Computed values

At the transition-state theory on ωB97M-V//r²SCAN+rVV10 level, tris(tert-butoxy)(hydroxy)silane adsorbed on methyl-functionalized amorphous SiO$_2$ (model of SiOCH) with 2.8 Si-CH$_3$/nm² and 1.4 OH/nm² (1.45 nm² of surface per supercell) (remark: not checked against measurements; one patch of a glass that a learned potential made; the slab may have a lower form) shows a Arrhenius activation energy of molecular desorption (250 °C) of 1.04 eV, a log10 of the rate constant of molecular desorption in s⁻¹ (150 °C) of 7.5, a log10 of the rate constant of molecular desorption in s⁻¹ (250 °C) of 9.9, a log10 of the rate constant of molecular desorption in s⁻¹ (350 °C) of 11.5 and a log10 of the rate constant of molecular desorption in s⁻¹ (450 °C) of 12.6.
At the transition-state theory on rev-vdW-DF2//r²SCAN+rVV10 level, tricarbonyl(trimethylenemethane)ruthenium adsorbed on a full inhibitor layer of trimethoxy(propyl)silane (bound by Si(nPr)(OMe)3 → SiC6H15O3* + ½ H2; 1.9 per nm²), less one molecule per cell, on bare Ru(0001) (1.57 nm² cell) (remark: not checked against measurements; with estimated vibrations) shows a Arrhenius activation energy of molecular desorption (250 °C) of 0.83 eV, a log10 of the rate constant of molecular desorption in s⁻¹ (150 °C) of 8.2, a log10 of the rate constant of molecular desorption in s⁻¹ (250 °C) of 10.2 and a log10 of the rate constant of molecular desorption in s⁻¹ (350 °C) of 11.4.
At the transition-state theory on r²SCAN+rVV10 level, MoF6 adsorbed on amorphous Si$_3$N$_4$ slab terminated by F (4.3 per nm²) and NH (4.3 per nm²) (1.16 nm² of surface per supercell) (remark: not checked against measurements; one patch of a glass that a learned potential made; the slab has a lower form) shows a Arrhenius activation energy of molecular desorption (250 °C) of 0.52 eV, a log10 of the prefactor of molecular desorption in s⁻¹ (250 °C) of 17.7, a log10 of the rate constant of molecular desorption in s⁻¹ (150 °C) of 11.5 and a log10 of the rate constant of molecular desorption in s⁻¹ (250 °C) of 12.7.
According to transition-state theory on r²SCAN+rVV10, dicarbonyl(methylcyclopentadienyl)(nitrosyl)molybdenum adsorbed on a full inhibitor layer of acetic acid (bound by AcOH + OH* → C2H3O2* + H2O; 5.4 per nm²) on OH-terminated amorphous Al$_2$O$_3$ (7.2 OH nm⁻²) (1.11 nm² of surface per supercell) (remark: not checked against measurements; one patch of a glass that a learned potential made; the reference layer relaxed to a lower form; the slab has a lower form; with estimated vibrations) has a Arrhenius activation energy of molecular desorption (250 °C) of 0.59 eV, a log10 of the prefactor of molecular desorption in s⁻¹ (250 °C) of 17.9, a log10 of the rate constant of molecular desorption in s⁻¹ (150 °C) of 10.8, a log10 of the rate constant of molecular desorption in s⁻¹ (250 °C) of 12.2 and a log10 of the rate constant of molecular desorption in s⁻¹ (350 °C) of 13.1.
At the transition-state theory on r²SCAN+rVV10 level, methoxo(methyl)bis(methylcyclopentadienyl)hafnium adsorbed on a full inhibitor layer of trimethoxy(propyl)silane (bound by Si(nPr)(OMe)3 → SiC5H13O2* + CH2O* + ½ H2; 2.0 per nm²) on bare tungsten(110) (1.48 nm² of surface per supercell) (remark: not checked against measurements; with estimated vibrations) shows a Arrhenius activation energy of molecular desorption (250 °C) of 1.00 eV, a log10 of the prefactor of molecular desorption in s⁻¹ (250 °C) of 18.8, a log10 of the rate constant of molecular desorption in s⁻¹ (150 °C) of 6.8, a log10 of the rate constant of molecular desorption in s⁻¹ (250 °C) of 9.1 and a log10 of the rate constant of molecular desorption in s⁻¹ (350 °C) of 10.6.